DFT results

HSE06 run on ordered AlSb₀.₇₅As₀.₂₅ (P4̄3m), Bi substituting for Sb, ordered structure, atoms exchanged with the bulk elements (remark: not checked against measurements) finished: E_form (EF at midgap) = 0.59 eV, preferred defect charge q with the electron chemical potential at mid-gap = 0.00 e, defect formation energy ΔHD,q (q = 0, EF = EV) = 0.59 eV